{"formula": "HfZrO4", "sg": "Pc", "case": "Sr_Hf–Ta_Hf center, polar orthorhombic phase, Hf and Zr in alternate (001) planes, charge -2, spin 1/2, about C1 symmetry, nucleus: Hf with 7 O at 2.03 to 2.26 Å, 3.75 Å from the atom with the most spin", "xc": "r2SCAN on HSE06 geometries", "atomic spin population (Voronoi partitioning) [electrons]": 0.007}
{"formula": "monoclinic HfO2", "sg": "P21/c", "case": "Be on Hf's site, charge -1, spin 1/2, about C1 symmetry, nucleus: Hf with 7 O at 2.03 to 2.20 Å, 2.19 Å from the atom with the most spin", "xc": "PBEsol on HSE06 geometries", "remark": "this charge is never the stable one", "atomic spin population (Voronoi partitioning) [electrons]": -0.009}
{"formula": "c-Si", "case": "Ga_Si–Cr_i center, charge +1, spin 2, about Cs symmetry, nucleus: Si with 3 Si at 2.34 to 2.39 Å, 1 Ga at 2.45 Å and 1 Cr at 2.76 Å, 2.76 Å from the atom with the most spin", "xc": "PBEsol on HSE06 geometries", "atomic spin population (Voronoi partitioning) [electrons]": 0.078}
{"formula": "diamond-cubic Ge", "sg": "Fd-3m", "case": "Bi on Ge's site next to C on Ge's site, at the measured lattice, charge 0, spin 1/2, about C3v symmetry, nucleus: Ge with 4 Ge at 2.43 to 2.45 Å, 6.61 Å from the atom with the most spin, mean of 3 alike", "xc": "PBEsol on HSE06 geometries", "atomic spin population (Voronoi partitioning) [electrons]": 0.015}
{"formula": "3C-SiC", "sg": "F-43m", "case": "B_C–H_i center, 3C polytype, charge +1, spin 1/2, about C2v symmetry, nucleus: Si with 1 H at 1.72 Å, 3 C at 1.84 to 1.89 Å and 1 B at 2.03 Å, 2.03 Å from the atom with the most spin, mean of 2 alike", "xc": "HSE06 hybrid DFT", "remark": "probably depends on the cell's size", "atomic spin population (Voronoi partitioning) [electrons]": 0.001, "Ns↑ − Ns↓ in the atom's PAW sphere [electrons]": -0.002, "net p-electron spin within the atom's projector augmented-wave sphere [electrons]": -0.003, "d-orbital spin population in the atom's PAW sphere [electrons]": 0.004}
{"formula": "hexagonal La2O3", "sg": "P-3m1", "case": "Sr_La–Y_La center, charge 0, spin 1/2, about C1 symmetry, nucleus: La with 7 O at 2.32 to 2.79 Å, 4.77 Å from the atom with the most spin", "xc": "r2SCAN on HSE06 geometries", "remark": "a lower, rearranged state exists", "atomic spin population (Voronoi partitioning) [electrons]": 0.002}
{"formula": "monoclinic ZrO2", "sg": "P21/c", "case": "Cl_O–F_O center, charge -1, spin 1/2, on the O site with 3 Zr at a mean 2.09 Å and the O site with 3 Zr at a mean 2.09 Å, about C1 symmetry, nucleus: Zr with 7 O at 2.06 to 2.26 Å, 3.19 Å from the atom with the most spin", "xc": "DD-PBE0 on HSE06 geometries", "remark": "this charge is never the stable one", "atomic spin population (Voronoi partitioning) [electrons]": 0.145}
{"formula": "tetragonal SrTiO3", "sg": "I4/mcm", "case": "Tc on Ti's site, charge +1, spin 1, about C1 symmetry, nucleus: Tc with 6 O at 1.89 to 2.01 Å, part of the defect and with the most spin", "xc": "HSE06 hybrid DFT", "remark": "some of the distortion may be the host's own", "atomic spin population (Voronoi partitioning) [electrons]": 1.454, "Ns↑ − Ns↓ in the atom's PAW sphere [electrons]": 0.006, "net p-electron spin within the atom's projector augmented-wave sphere [electrons]": 0.004, "d-orbital spin population in the atom's PAW sphere [electrons]": 1.421, "f component of the site's PAW-sphere spin magnetisation [electrons]": 0.001}